Simulation summary

1. (001)-oriented silicon with a chemisorbed hydrogen adlayer (2×1 reconstruction), reaction GeH3SiH3(g) + H* → SiH3* + GeH4(g) (exchange with a surface group; the molecule's Si atom gives one of its own H atoms to the leaving group, and takes the surface's) at a surface Ge atom next to Si, 2.36 nm² surface cell: r2SCAN+rVV10 saddle-point distance R(Si···Ge) of the bond formed in the reaction 3.61 Å, saddle-point distance R(Si···H) of the bond formed in the reaction 2.23 Å, saddle-point distance R(H···Ge) of the bond formed in the reaction 1.73 Å, saddle-point distance R(Si···Ge) of the bond broken in the reaction 2.84 Å, saddle-point distance R(Si···H) of the bond broken in the reaction 1.62 Å, saddle-point distance R(Ge···H) of the bond broken in the reaction 1.57 Å